harmonic transition-state theory on rev-vdW-DF2 predicts that the reaction SiHCl3* → SiHCl2* + Cl* on Si-terminated CoSi2(111) precovered with 6.3 CH2CHCH2 per nm² (1.12 nm² cell) (remark: this method missed its lab check on clean surfaces' barriers; the surface itself rearranges; the search may have missed a lower arrangement of the layer; the barrier may be too low, as DFT didn't follow the whole path) has a base-10 logarithm of the forward reaction rate constant in s⁻¹ at 200 °C of -24.4, a base-10 logarithm of the forward reaction rate constant in s⁻¹ at 300 °C of -18.0, a base-10 logarithm of the forward reaction rate constant in s⁻¹ at 400 °C of -13.5 and a log10 γ (reaction probability per gas-phase collision with the surface, no blocking by the layer, 300 °C) of -30.6. ωB97X-D3(BJ) predicts that MoBr₄ + CH₃OH → Mo(CH₃O)Br₃ + HBr (gas-phase protonolysis) has an interatomic distance R(Mo-O) of the newly created bond in the first product of 1.82 angstrom, a BO_Mayer(Mo–O) of the new bond in product 1 of 1.07, a first product's Hirshfeld charge on molybdenum of 0.59 e, a H–Br internuclear separation for the new bond in the second-listed product of 1.42 angstrom and a second-product Mayer bond order for the newly created H–Br bond of 0.99. PBEsol on rescaled r2SCAN geometries predicts that an added oxygen atom in amorphous Ti₄₇N₃₃O₂₀ (in one cell, at the most stable site, with nearby atoms Ti 1.94, Ti 1.99, Ti 2.12 Å away, without zero-point energy) (remark: not checked against measurements; the glass itself settled at a site, which makes this unsure; a cell of the glass isn't fully settled; a most stable site has a host atom moved to another place, and a lower one may have been missed; a learned potential made the glass) has a lowest site solution energy per atom referenced to gaseous O₂ in its triplet state of -4.52 eV. r2SCAN + one-dimensional multiphonon theory with HSE06 coupling predicts that Te on O's site in bixbyite In2O3 [Ia-3] (net spin 0 μB at charge +4 and 1 μB at charge +3) (remark: it has rearranged away from the named sites; one charge is never the lowest (negative U); from an extrapolated curve; near or past the s-wave limit, so it only shows fast capture; such values missed their lab check badly, and real capture can be far faster) has a direct multiphonon electron capture cross-section at room temperature, charge state +4 of 8.1e-14 cm². DFT (r2SCAN) gives H at an interstitial site neighboring a P-site vacancy (Hᵢ–V_P) in gallium phosphide (GaP) (charge +2, C3v symmetry, atom: the defect's H, with 1 Ga as neighbours) a highest local vibrational mode (LVM) frequency with only this atom allowed to move of 1542 cm^-1, an Einstein wavenumber along the intermediate principal axis (all other atoms fixed) of 532 cm^-1 and a single-atom vibrational frequency in the softest direction with all other atoms frozen of 529 cm^-1. r2SCAN+rVV10 gives the band of the bend of OH bonded to Si (2 modes per cell) at the reacting site after the step Hf-O-H* + GaMe3 → Hf-O-GaMe2* + CH4 (earlier: HfCl4 binds at O-H and loses Cl as HCl, then H2O replaces the grafted group's Cl with OH, releasing HCl (three times)) on α-cristobalite SiO₂(101) surface with 4.9 single silanol groups per nm² (1.6 nm² cell) (remark: not checked against measurements; the product may have lower forms) a surface-normal component of the infrared intensity per cell of 200 km/mol. hybrid DFT (HSE06) gives a Ga-site vacancy neighboring an As-on-Ga antisite (V_Ga–As_Ga) in gallium arsenide (GaAs) (charge 0, spin 1/2, about C1 symmetry, nucleus: As with 4 Ga at 2.45 to 2.47 Å, 4.05 Å from the atom with the most spin) (remark: probably depends on the cell's size; the isotropic part lacks core polarization; in a test radical the isotropic part was over 25% off the all-electron value) an A_iso(⁷⁵As) of 20.0 MHz and a ⁷⁵As dipolar hyperfine coupling A_dip (A∥ = A_iso + 2A_dip) of 16.1 MHz. DFT (r2SCAN) gives a Ga atom (bonded to 4 O; 2.38 Å from the defect) at interstitial H (charge -1; as a hydroxyl; nearest metals Ga at 2.4 Å, In at 2.5 Å, Ga at 2.5 Å, Zn at 2.6 Å and Zn at 2.6 Å) in amorphous multicomponent oxide with In, Ga and Zn cations in a mole ratio of 5:1:6 (remark: not checked against measurements; a learned potential made the glass; it may ionize in a larger cell; metals trap two of the electrons, and in HSE06 such forms are almost never as stable as charge +1; includes a lasting rearrangement of the glass; without the cell's charged background, about 0.2 eV higher per unit of positive charge; with the core hole its sign may differ) an initial-state Ga 1s core-level shift (CLS) from the mean Ga binding energy in the defect-free film of -0.29 eV and an initial-state Ga 1s core-level binding energy shift relative to the same atom in the defect-free structure of -0.15 eV. r2SCAN with semicore states gives a Ga atom (bonded to 5 O at 1.88 to 2.03 Å) in non-crystalline Ga-Zn oxide of metal composition Ga:Zn = 5:1 (defect-free, quenched sample 8) (remark: such values missed their lab check; a learned potential made the glass) a ⁷¹Ga NMR quadrupolar coupling parameter C_Q of 8.3 MHz. a mean-field microkinetic model on RPBE//rev-vdW-DF2 (worse than guessing on published processes) gives thermal ALD of ZrAl3 on Al-terminated D023-ZrAl3(110) from Zr(N(CH3)2)3Cp, then Al(CH3)3 (doses: 10 Pa for 2 s then 100 Pa for 10 s, with 5 s purges) (remark: this model missed its lab check; the model has no sink for the precursor's carbon, so any that stays limits growth; the cycles deposit an excess of the co-reactant's metal; the co-reactant alone keeps depositing its own metal) a net Al growth per cycle at 400 °C of 49 atoms/nm² and a net Zr growth per cycle at 400 °C of 0.00 atoms/nm². HSE06 on r2SCAN geometries gives a Zn atom (neighbours O at 1.96, 2.00, 2.01 and 2.02 Å; nearest metal Zn at 2.87 Å; 3.45 Å from the defect) at an O vacancy holding one H (charge 0; as H on metal; the missing O was bonded to 2 In and 1 Zn; nearest metals In at 2.1 Å, Zn at 2.5 Å, In at 2.5 Å, Zn at 2.6 Å and Zn at 3.7 Å) in low-density amorphous InGaZnO₄ (4.75 g/cm³) (remark: not checked against measurements; a learned potential made the glass; the isotropic part lacks core polarization; this form is never the stable one in HSE06) a ⁶⁷Zn Fermi contact coupling constant of 9.7 MHz, a principal ⁶⁷Zn hyperfine coupling constant of smallest magnitude of 9.0 MHz, a zinc-67 principal hyperfine parameter A of intermediate magnitude of 9.2 MHz and a ⁶⁷Zn hyperfine principal value (largest in magnitude) of 10.8 MHz. RPBE//rev-vdW-DF2 gives CH2 adsorbed on Si-terminated IrSi(011) (axes b < a < c) precovered with 8.9 CH3 per nm² (1.57 nm² cell) (remark: the same calculation in rev-vdW-DF2 missed its lab check on clean surfaces; the layer has a lower arrangement that the search missed) an energy of formation from CH₄(g) and H₂(g) of 1.78 eV and an adsorption energy penalty vs. the clean surface (positive = weaker binding) of 0.61 eV. DFT (r2SCAN) predicts that V_O + Cl near the interface of amorphous SiO₂ on beta-Ga₂O₃(2̄01) (1.0 Å into the β-Ga2O3 from interface 1) (remark: one site in one model; one charge is only metastable; the same calculation in HSE06 missed its lab check) has a charge transition level (CTL) +1/0 with the β-Ga₂O₃ VBM set to zero of 3.20 eV and a charge transition level (CTL) 0/-1 with the β-Ga₂O₃ VBM set to zero of 3.63 eV. ωB97M-V//ωB97X-D3(BJ) gives gaseous Ga(OH)(Me-amd) (name: (N,N'-dimethylacetamidinato)(hydroxo)gallium) (remark: not checked against measurements) an adiabatic electron affinity (EA_a) of 1.34 eV. HSE06-D3(BJ) on r2SCAN+rVV10 geometries gives a bilayer of HfSSe (S-Hf-Se from the bottom) in AbC BaC stacking (sites lettered from the bottom, anions in capitals) (remark: not checked against measurements) a potential step ΔV (upper minus lower vacuum) of -109.8 mV. DD-PBE0 on HSE06 geometries gives an O-site vacancy neighboring Ta substituting for Hf (V_O–Ta_Hf) in ordered Hf₀.₅Zr₀.₅O₂ [Pc] (polar orthorhombic phase, Hf and Zr in alternate (001) planes, charge -2, spin 1/2, on the O site with 1 Hf and 2 Zr at a mean 2.11 Å, about C1 symmetry, nucleus: O with 2 Hf at 2.13 to 2.24 Å and 2 Zr at 2.16 to 2.24 Å, 5.15 Å from the atom with the most spin) a ¹⁷O isotropic hyperfine coupling constant of -7.74 MHz, a ¹⁷O anisotropic HFCC A_aniso (A∥ = A_iso + 2A_aniso) of -1.30 MHz, a ¹⁷O quadrupolar coupling constant CQ of -1.38 MHz and a Voronoi atomic spin population ρ of 0.008 electrons. r2SCAN on HSE06 geometries gives substitutional S neighboring substitutional Pt (S_Si–Pt_Si) in silicon (Si) (charge +1, spin 1/2, about C1 symmetry, nucleus: Si with 4 Si at 2.35 to 2.37 Å, 3.86 Å from the atom with the most spin, mean of 2 alike) a Voronoi atomic spin population ρ of 0.042 electrons. r2SCAN+rVV10//rev-vdW-DF2 gives SiH₃SiH₂_ad → SiH₃_ad + SiH₂_ad on O-precovered Mo₃Si(110) (Si-term., 5.9 O_ad/nm²) (1.35 nm² cell) (remark: not checked against measurements; the layer rearranges into a higher form than its reference, and a lower one may exist; an adsorbate has partly split) a ΔE_rxn (species adsorbed separately) of -0.41 eV. ωB97M-V/SMD//B3LYP-D4 gives TS3 for Mo–O cleavage by H₂SO₄ in the MoO₃ cluster model MoO₂(OH)-OMoO₂OH in aqueous solution (3 further explicit waters, etchant at 1 mol/L, its parts already together, a path on which the metal first binds the new group; at this point: Mo-O breaks) a Wiberg bond index of the Mo–O bond to the leaving group of 0.06, a charge of the central Mo in Knizia's intrinsic atomic orbital scheme of 1.90 e and an intrinsic atomic orbital (IAO) charge of the departing oxygen of -0.77 e. PBEsol ΔSCF on r2SCAN+rVV10 geometries predicts that a surface Ge atom (bonded to 3 Ge, and to Ga of the adsorbate; 0.2 Å below the adsorbate-free surface's top heavy atom) beside intact adsorbed GaEt3 on bare Ge(100), with buckled dimers (p(2×2)) (coverage 0.78 per nm²) (remark: its lab check passed, but had no case like this; a 3p hole stands in for the 3d one; at best metastable, as a reacted form is lower) has a Ge 3d5/2 binding energy (referenced to the vacuum level of the adsorbate-free surface, calibrated to one measured line) of 33.49 eV and a Ge 3d5/2 core-level shift with respect to the substrate line of -0.33 eV. r2SCAN+rVV10//rev-vdW-DF2 predicts that the reaction iPr-amd* → CH3CH(CH3)NC(CH3)NC(CH3)CH3* + H* on Al/Cu-terminated θ-CuAl2(101) (iPr-amd: N,N'-diisopropylacetamidinate) (remark: not checked against measurements) has a ΔE_rxn (species adsorbed separately) of 0.09 eV. r2SCAN+rVV10 gives the reaction O-H* + InCp → O-In* + CpH (first ligand exchange) on hydroxylated monoclinic HfO₂(1̄11), with 2.3 terminal OH and 2.3 bridging OH per nm² (1.31 nm² cell) (remark: not checked against measurements) an E_ads before reaction (negative = bound) of -0.88 eV and an energy of the separated products relative to the separated reactants for the best site identified of -0.11 eV. DFT (r2SCAN) predicts that Ca substituting for Zr neighboring C substituting for O (Ca_Zr–C_O) in monoclinic zirconia (charge -2, on the O site with 3 Zr at 2.05 to 2.16 Å) has an atoms-in-molecules (AIM) charge of one oxygen atom 4.3 Å from the defect's center of -1.36 e. LAK on r2SCAN geometries predicts that an In atom (bonded to 6 O; 2.64 Å from the defect) at interstitial H (charge -1; as a hydroxyl; nearest metals Ga at 2.3 Å, In at 2.6 Å, In at 2.8 Å, Ga at 3.0 Å and In at 3.3 Å) in non-crystalline In-Ga oxide of metal composition In:Ga = 3:1 (remark: such values missed their lab check, which had only other elements; a learned potential made the glass; the structure isn't a minimum in HSE06; it may ionize in a larger cell; metals trap two of the electrons, and in HSE06 such forms are almost never as stable as charge +1; includes a lasting rearrangement of the glass) has an indium-115 quadrupolar coupling C_Q of -218 MHz. PBEsol on HSE06 geometries predicts that Sc substituting for Al (Sc_Al) in corundum (alumina) (charge -1, spin 1/2, about C1 symmetry, nucleus: Al with 6 O at 1.84 to 2.00 Å, 2.85 Å from the atom with the most spin) has an e²qQ/h of ²⁷Al of 2.17 MHz and a Voronoi atomic spin population ρ of 0.005 electrons. DFT (r2SCAN) predicts that Fe at an interstitial site (Feᵢ) in YAG (YAG) [Ia3̄d] has a Bader charge on Fe for defect charge state q = +3 of 1.71 e, a Bader charge on Fe for defect charge state q = +2 of 1.27 e, a Bader charge on Fe for defect charge state q = +1 of 0.74 e, a Bader charge on Fe for defect charge state q = 0 of 0.52 e and a Bader charge on Fe for defect charge state q = -1 of -0.22 e. RPBE on r2SCAN+rVV10 geometries predicts that Sr adatom on a free-standing 1T-HfSe₂ monolayer containing a single top-layer Se vacancy (remark: not checked against measurements; may not be converged; assumes that the spin changes freely) has an activation energy for passing through the sheet from above, starting from the landing site of 3.16 eV and a ΔE‡ for upward passage through the sheet, relative to the landing site on the lower face of 2.82 eV. rev-vdW-DF2 predicts that an ordered monolayer of the thiol C11H25NS (R-SH → RS* + ½ H2, R = 11-aminoundecyl) on (0001) face of bare cobalt (4.76 molecules per nm², 1 per cell) (remark: this kind of calculation missed its lab check) has a monolayer thickness (top atom of the uncoated surface to top atom of the molecules, excluding H) of 14.0 angstrom. r2SCAN+rVV10 predicts that one CO2 molecule in amorphous-phase GeSe₂ (at one cell's lowest site, centred 3.47 Å from the nearest atom of the undisturbed glass, closest contact O to Se 3.31 Å, at rest) (remark: a learned potential made the glass) has a highest harmonic normal-mode frequency of the gas species with the glass network fixed of 2400 cm^-1, a harmonic wavenumber ν̃ of the 2nd highest guest mode in a rigid glass matrix of 1350 cm^-1, an ω_harm of the guest (3rd highest mode, fixed host) of 630 cm^-1, a 4th highest harmonic frequency of the guest (host atoms fixed) of 620 cm^-1, a 5th highest harmonic frequency of the guest (host atoms fixed) of 90 cm^-1 and a 6th highest harmonic frequency of the guest (host atoms fixed) of 70 cm^-1. r2SCAN+rVV10 gives Ir single atom on defective free-standing 1H-WS₂ monolayer with one missing W atom (at the transition state for passing through) a distance from the sheet's mid-plane of 0.15 angstrom and a Hirshfeld atomic spin moment, Ir of 0.26 Bohr magnetons. RPBE on r2SCAN geometries gives amorphous Ti₃₅Al₁₅N₅₀ with one Ti atom replaced by B (mean over sites) (remark: not checked against measurements; a learned potential made the glass; some hops don't start from their lowest state; only 2 sites gave a value; sites were chosen for an easy hop of the host's atom) a barrier to jump into a neighbouring Ti vacancy of 0.82 eV. ωB97X-D3(BJ) predicts that the transition state of the gas-phase protolysis ScCp3 + CH3OH → Sc(CH3O)Cp2 + CpH (singlet path) has a bond-forming H···C distance of 1.34 angstrom and a forming-bond H-C Mayer BO of 0.55.